compound & symmetry & functional & lowest optical phonon at the zone centre (negative if imaginary) [cm⁻¹] \\
\hline
BiRuAl2O6 & #146 & SevenNet-l3i5 (machine-learned potential) & 121.6 \\